First-principles data

SiC [P63mc], Cl on C's site at the C core of the basal 90° Shockley partial, 4H polytype, Burgers vector 1/3⟨1-100⟩, line along ⟨11-20⟩, glide plane (0001), core structure: glide set, with the single-period reconstruction, one defect per 12.3 Å of line by DFT (r2SCAN) (remark: this method missed its lab check in Si; the clean core has a lower form, which was corrected for) -> segregation energy from the bulk (charge state +3) to the dislocation core (charge state +1), Fermi level at mid-gap, sign chosen so that positive means attraction 3.25 eV, segregation energy to the dislocation for charge state +2, sign chosen so that positive means attraction 3.00 eV, segregation energy to the dislocation for charge state +1, sign chosen so that positive means attraction 3.82 eV, segregation energy to the dislocation for charge state -1, sign chosen so that positive means attraction 5.14 eV
cubic Si [Fd-3m, #227], Si-site Ag impurity at the 30-degree Shockley partial dislocation, Burgers vector 1/6⟨112⟩, line along ⟨110⟩, glide plane (111), core structure: glide set, with its core atoms paired along the line, one defect per 15.4 Å of line by DFT (r2SCAN) (remark: this method missed its lab check) -> defect–dislocation binding energy at E<sub>F</sub> = E<sub>V</sub> + 0.14 eV, positive for attraction 1.28 eV, defect–dislocation binding energy at E<sub>F</sub> = E<sub>V</sub> + 0.73 eV, positive for attraction 1.51 eV
cubic As1 Ga1 [F-43m, #216], Ni_i at the core of the undissociated screw dislocation, Burgers vector 1/2⟨110⟩, line along ⟨110⟩, core structure: glide set, reconstructed with a double period, one defect per 16.0 Å of line by DFT (r2SCAN) (remark: this method missed its lab check in Si) -> segregation energy to the dislocation for charge state 0, sign chosen so that positive means attraction 1.09 eV
AlAs [F-43m], Mn on Al's site at the Al core of the 30° Shockley partial, Burgers vector 1/6⟨112⟩, line along ⟨110⟩, glide plane (111), core structure: glide set, with its core atoms paired along the line, one defect per 16.1 Å of line by dielectric-dependent r2SCAN hybrid on r2SCAN geometries (remark: the same calculation in r2SCAN missed its lab check in Si; includes the potential of a charged line, which depends on the cell) -> segregation energy from the bulk (charge state -1) to the dislocation core (charge state +1), Fermi level at mid-gap, sign chosen so that positive means attraction 0.58 eV